Crystal & Symmetry & System & measured & Theory & Largest spin moment on one atom [μB] \\
\hline
MnCr2SnO6 & R3 & - & - & BEEF-vdW & 4.404 \\
MgV2O5 & Cmcm & - & - & LDA+U & 1.017 \\
K2FeF5 & P4/mmm & - & K2FeF5 (Pna21): ordered moment 3 μB (for Fe, neutron diffraction) & hybrid DFT (HSE06) & 4.309 \\
TaMnIr6 & P4/mmm & spiral order, spins rotating in 120° steps & - & DFT (LDA) & 2.694 \\